First-principles data

r2SCAN-D4/SMD//B3LYP-D4 predicts that the Si-O hydrolysis step in acidic wet etching of SiO<sub>2</sub> (modeled by the Si(OSiH<sub>3</sub>)F<sub>2</sub>-OSiH<sub>3</sub> cluster) with aqueous H<sub>3</sub>O⁺ (2 extra explicit H2O, [etchant] = 1 M, associative alternative to the lowest pathway found) (remark: this method missed its lab check; probably too high, as the hydronium must stay beside the bond) has a Gibbs energy barrier at 25 °C (largest rise from the reactants or any minimum reached first) of 79.4 kJ/mol.
PBE0-D3(BJ)/SMD//B3LYP-D4 gives Si–N bond cleavage in the silicon nitride cluster model Si(OH)<sub>2</sub>F-NHSiH<sub>3</sub> by HF with H<sub>3</sub>PO<sub>4</sub> in aqueous solution (1 M pre-complexed etchant, +3 explicit H2O, associative route, alternative to the lowest route found) (remark: this method missed its lab check; ωB97M-V's Si-N barriers are far below those from measured etch rates) a Gibbs energy barrier at 25 °C (largest rise from the reactants or any minimum reached first) of 53.6 kJ/mol.
ωB97M-V/C-PCM//B3LYP-D4 gives Si-N bond breaking by H2O (aqueous, Si3N4 cluster model SiF3-NHSi(OH)3) (associative reaction in pure water with 3 more waters included explicitly) (remark: this method missed its lab check; ωB97M-V's Si-N barriers are far below those from measured etch rates) a Gibbs energy barrier at 25 °C (largest rise from the reactants or any minimum reached first) of 25.9 kJ/mol and a log10 of the Eyring rate per bond in s⁻¹ (25 °C, in pure water) of 8.3.
ωB97M-V/SMD//B3LYP-D4 gives aq. ClO⁻ oxidation of SiHF<sub>2</sub>-SiH<sub>3</sub> (Si-Si bond, Si cluster model) (with 3 more explicit water molecules and 1 mol dm⁻³ etchant, oxidation in more than one step, not the most favourable route found) (remark: this method missed its lab check; rough, as a constrained structure stands in for a saddle; only the oxidant's O transfer was searched, and its Cl transfer may be much faster) a Gibbs energy barrier at 25 °C (largest rise from the reactants or any minimum reached first) of 49.7 kJ/mol.
ωB97M-V/C-PCM//B3LYP-D4 predicts that the wet-etch step in which aqueous F⁻ together with NH<sub>4</sub>⁺ breaks the Si-O bond of Si(OSiH<sub>3</sub>)(OH)<sub>2</sub>-OH (cluster model for SiO<sub>2</sub>) (3 additional explicit water molecules, 1 M preassociated etchant, associative pathway) (remark: this method missed its lab check) has a Gibbs energy barrier at 25 °C (largest rise from the reactants or any minimum reached first) of 48.7 kJ/mol and a log10 of the Eyring rate per bond in s⁻¹ (25 °C, 1 mol/L of preassociated etchant) of 4.3.
PBE0-D3(BJ)/SMD//B3LYP-D4 predicts that aqueous-phase B–O bond scission by H2O, assisted by NH<sub>3</sub>, in the BF<sub>2</sub>–OSi(OH)<sub>3</sub> cluster model of borosilicate glass (explicit solvation by 3 further H2O, 1 mol dm⁻³ etchant, by an associative mechanism) (remark: this method missed its lab check; rough, as its top isn't a saddle) has a Gibbs energy barrier at 25 °C (largest rise from the reactants or any minimum reached first) of 80.3 kJ/mol and a log10 of the Eyring rate per bond in s⁻¹ (25 °C, 1 mol/L of etchant) of -1.3.
r2SCAN-D4/SMD//B3LYP-D4 predicts that the aqueous cleavage of the Si-O bond of Si(CH3)2-O in the ring Si(CH3)2O(SiH2O)3 (a cluster model of a low-k organosilicate) by HF2⁻ (3 further explicit waters, etchant at 1 mol/L, associative path) (remark: this method missed its lab check) has a Gibbs energy barrier at 25 °C (largest rise from the reactants or any minimum reached first) of 68.4 kJ/mol and a log10 of the Eyring rate per bond in s⁻¹ (25 °C, 1 mol/L of etchant) of 0.8.
r2SCAN-D4/SMD//B3LYP-D4 predicts that Si–N bond cleavage in the silicon nitride cluster model Si(NHSiH<sub>3</sub>)(NH<sub>2</sub>)<sub>2</sub>-NHSiH<sub>3</sub> by HF with HCl in aqueous solution (1 M pre-complexed etchant, +3 explicit H2O, associative route, alternative to the lowest route found) (remark: this method missed its lab check; ωB97M-V's Si-N barriers are far below those from measured etch rates) has a Gibbs energy barrier at 25 °C (largest rise from the reactants or any minimum reached first) of 33.0 kJ/mol.
DLPNO-CCSD(T)/CBS//B3LYP-D4 plus ωB97M-V/SMD solvation gives the aqueous cleavage of the Si-O bond of SiF3-OSiH3 (a cluster model of SiO2) by water (helped by F⁻) (3 further explicit waters, etchant at 1 mol/L, an alternative to the lowest path found, associative path) (remark: this method missed its lab check; rough, as a constrained structure stands in for a saddle) a Gibbs energy barrier at 25 °C (largest rise from the reactants or any minimum reached first) of 43.2 kJ/mol.
r2SCAN-D4/SMD//B3LYP-D4 gives the aqueous cleavage of the Si-Cl bond of Si(SiH3)3-Cl (a cluster model of silicon after a halogen's etch) by water (1 further explicit water, in pure water, direct path with no adduct) (remark: this method missed its lab check; rough, as its top isn't a saddle; a lower path may exist) a Gibbs energy barrier at 25 °C (largest rise from the reactants or any minimum reached first) of 82.5 kJ/mol and a log10 of the Eyring rate per bond in s⁻¹ (25 °C, in pure water) of -1.7.
LC-ωPBE-D3(BJ)/SMD//B3LYP-D4 gives the HF-containing peracetic acid (aq) oxidation of the Si-Ge bond of SiH(GeH<sub>3</sub>)(OH)-GeH<sub>3</sub> (SiGe cluster model) (+3 explicit H2O, [preassociated etchant] = 1 M, stepwise oxidation) (remark: this method missed its lab check; ωB97M-V's barriers for Ge and SiGe are far above those from measured etch rates) a Gibbs energy barrier at 25 °C (largest rise from the reactants or any minimum reached first) of 95.1 kJ/mol and a log10 of the Eyring rate per bond in s⁻¹ (25 °C, 1 mol/L of preassociated etchant) of -3.9.
ωB97M-V/SMD//B3LYP-D4 predicts that aqueous scission of the Si-Si bond in SiH<sub>2</sub>-Si by water, assisted by H<sub>3</sub>PO<sub>4</sub>, on the edge of a 10-atom silicon cage terminated with H, a cluster model of Si (100) (extra explicit H2O: 3, etchant: 1 mol/L, pathway: direct, no adduct) (remark: this method missed its lab check) has a Gibbs energy barrier at 25 °C (largest rise from the reactants or any minimum reached first) of 128.3 kJ/mol, a log10 of the Eyring rate per bond in s⁻¹ (25 °C, 1 mol/L of etchant) of -9.7 and a log10 of the second-order Eyring rate constant per bond in L mol⁻¹ s⁻¹ (25 °C, dilute limit) of -9.7.
DLPNO-CCSD(T)/CBS//B3LYP-D4 plus ωB97M-V/SMD solvation gives Si–N bond cleavage in SiF<sub>3</sub>-NHCH<sub>3</sub> (a cluster model of SiCN) by HF together with H<sub>3</sub>O⁺ in aqueous solution (1 M pre-complexed etchant, +3 explicit H2O, associative route, alternative to the lowest route found) (remark: this method missed its lab check; ωB97M-V's Si-N barriers are far below those from measured etch rates) a Gibbs energy barrier at 25 °C (largest rise from the reactants or any minimum reached first) of 74.9 kJ/mol.
DLPNO-CCSD(T)/CBS//B3LYP-D4 plus ωB97M-V/SMD solvation gives the aqueous cleavage of the Si-C bond of Si(OH)3-CH3 (a cluster model of a low-k organosilicate) by acid hydrolysis with H3O⁺ (1 further explicit water, etchant at 1 mol/L, an alternative to the lowest path found, direct path with no adduct) (remark: this method missed its lab check; with so few waters the barrier may be far off) a Gibbs energy barrier at 25 °C (largest rise from the reactants or any minimum reached first) of 173.0 kJ/mol.
r2SCAN-D4/SMD//B3LYP-D4 predicts that the aqueous cleavage of the Si-C bond of Si(OH)F2-CH2SiH3 (a cluster model of SiC or SiCO) by F⁻ with NH4⁺ (3 additional explicit water molecules, 1 M preassociated etchant, associative pathway) (remark: this method missed its lab check; B3LYP-D4 and ωB97M-V disagree, so the saddle may be misplaced) has a Gibbs energy barrier at 25 °C (largest rise from the reactants or any minimum reached first) of 121.8 kJ/mol and a log10 of the Eyring rate per bond in s⁻¹ (25 °C, 1 mol/L of preassociated etchant) of -8.5.
LC-ωPBE-D3(BJ)/SMD//B3LYP-D4 gives Si–O scission in Si(OH)F<sub>2</sub>-OH(aq) by F⁻(aq) (explicit solvation by 3 further H2O, 1 mol dm⁻³ etchant, by an associative mechanism) (remark: this method missed its lab check) a Gibbs energy barrier at 25 °C (largest rise from the reactants or any minimum reached first) of 78.7 kJ/mol and a log10 of the Eyring rate per bond in s⁻¹ (25 °C, 1 mol/L of etchant) of -1.0.
ωB97M-V/C-PCM//B3LYP-D4 gives breaking of the Ge–O bond of cluster Ge(GeH<sub>3</sub>)(OH)<sub>2</sub>–OGeH<sub>3</sub> (model of the native oxide on germanium) by OH⁻ ions in water (explicit solvation by 3 further H2O, 1 mol dm⁻³ etchant, by an associative mechanism) (remark: this method missed its lab check) a Gibbs energy barrier at 25 °C (largest rise from the reactants or any minimum reached first) of 18.0 kJ/mol and a log10 of the Eyring rate per bond in s⁻¹ (25 °C, 1 mol/L of etchant) of 9.6.
PBE0-D3(BJ)/SMD//B3LYP-D4 predicts that the aqueous cleavage of the Si-N bond of Si(OPO(OH)2)(OH)2-NHSiH3 (a cluster model of nitride in phosphoric acid) by HF with H3PO4 (3 additional explicit water molecules, 1 M preassociated etchant, associative pathway) (remark: this method missed its lab check; ωB97M-V's Si-N barriers are far below those from measured etch rates) has a Gibbs energy barrier at 25 °C (largest rise from the reactants or any minimum reached first, even off the path) of 57.3 kJ/mol and a log10 of the Eyring rate per bond in s⁻¹ (25 °C, 1 mol/L of preassociated etchant) of 2.8.
LC-ωPBE-D3(BJ)/SMD//B3LYP-D4 predicts that the aqueous cleavage of the Si-Si bond of SiH(OSiH3)(SiH3)-SiH3 (a cluster model of silicon's native oxide) by water (helped by NH3) (explicit solvation by 3 further H2O, 1 mol dm⁻³ etchant, by an associative mechanism) (remark: this method missed its lab check) has a Gibbs energy barrier at 25 °C (largest rise from the reactants or any minimum reached first) of 64.2 kJ/mol and a log10 of the Eyring rate per bond in s⁻¹ (25 °C, 1 mol/L of etchant) of 1.5.
DLPNO-CCSD(T)/CBS//B3LYP-D4 plus ωB97M-V/SMD solvation gives the aqueous cleavage of the Si-Br bond of Si(SiH3)3-Br (a cluster model of silicon after a halogen's etch) by HF2⁻ (3 further explicit waters, etchant at 1 mol/L, associative path) (remark: this method missed its lab check; rough, as its top isn't a saddle) a Gibbs energy barrier at 25 °C (largest rise from the reactants or any minimum reached first) of 24.5 kJ/mol and a log10 of the Eyring rate per bond in s⁻¹ (25 °C, 1 mol/L of etchant) of 8.5.
ωB97M-V/C-PCM//B3LYP-D4 gives the aqueous cleavage of the Si-N bond of Si(NHSiH3)2F-NHSiH3 (a cluster model of silicon nitride) by HF with H3PO4 (3 further explicit waters, etchant at 1 mol/L, its parts already together, an alternative to the lowest path found, associative path) (remark: this method missed its lab check; ωB97M-V's Si-N barriers are far below those from measured etch rates) a Gibbs energy barrier at 25 °C (largest rise from the reactants or any minimum reached first) of 49.8 kJ/mol.
LC-ωPBE-D3(BJ)/SMD//B3LYP-D4 gives the aqueous cleavage of the Cd-S bond of Cd(OH)(H2O)2-SH (a cluster model of CdS) by HF (3 further explicit waters, etchant at 1 mol/L, a path on which the metal first binds the new group) (remark: this method missed its lab check; the metal has fewer neighbors than in many solids, so may react far more easily than its film; the metal may hold too few waters; ωB97M-V's barriers on metals are below measured ones) a Gibbs energy barrier at 25 °C (largest rise from the reactants or any minimum reached first) of 63.8 kJ/mol and a log10 of the Eyring rate per bond in s⁻¹ (25 °C, 1 mol/L of etchant) of 1.6.
ωB97M-V/SMD//B3LYP-D4 predicts that Si–H bond cleavage in SiH(SiH<sub>3</sub>)<sub>2</sub>-H (Si cluster model) by H2O in aqueous solution (associative reaction in pure water with 6 more waters included explicitly) (remark: this method missed its lab check) has a Gibbs energy barrier at 25 °C (largest rise from the reactants or any minimum reached first) of 115.8 kJ/mol and a log10 of the Eyring rate per bond in s⁻¹ (25 °C, in pure water) of -7.5.
ωB97M-V/C-PCM//B3LYP-D4 gives the Si-Ge hydrolysis step in acidic wet etching of SiGe (modeled by the SiH<sub>3</sub>-GeH<sub>3</sub> cluster) with aqueous H<sub>3</sub>O⁺ (extra explicit H2O: 3, etchant: 1 mol/L, pathway: direct, no adduct) (remark: this method missed its lab check; probably too high, as the hydronium must stay beside the bond; ωB97M-V's barriers for Ge and SiGe are far above those from measured etch rates) a Gibbs energy barrier at 25 °C (largest rise from the reactants or any minimum reached first) of 173.0 kJ/mol and a log10 of the Eyring rate per bond in s⁻¹ (25 °C, 1 mol/L of etchant) of -17.5.